[r²SCAN+rVV10] amorphous HfO2 with 6.7×10¹⁴ OH/cm², reaction O-H* + SiCl4 → O-SiCl3* + HCl, 1.19 nm² surface unit cell (remark: not checked against measurements; one patch of a glass that a learned potential made): reaction energy before product desorption, relative to the separated reactants = -1.19 eV, overall energy change of reaction from isolated reactants to isolated products = -0.86 eV, reaction energy for desorption of the gaseous product = 0.32 eV